Simulation summary

When Y3CuZrS7 (space group P63mc) is calculated with PBEsol (remark: doubtful), the hole mass (harmonic mean over directions) is 1.337 m_e.